{"formula": "molybdenum (110) surface with adsorbed CH", "case": "surface cell area 1.12 nm²", "xc": "rev-vdW-DF2", "remark": "at best metastable in rev-vdW-DF2; lies above a mixture of thinner and denser layers in rev-vdW-DF2", "E_form per adsorbate (mean, 12.5 nm⁻², reference states CH₄(g), H₂(g)) [eV]": 0.95}